We ran HISS on Cs$_{2}$NiF$_{5}$ [No. 123] and found that its calculated E$_{g}$ is 4.77 eV.